Computed values

- wurtzite aluminum nitride [No. 186], Re substituting for Al, charge +4, atom: Al with 4 N at 1.85 to 2.07 Å, 3.2 Å from the defect: r2SCAN meta-GGA Bader charge of Al (ground state) 2.39 e, change in the Bader charge of Al (from the perfect crystal) -0.01 e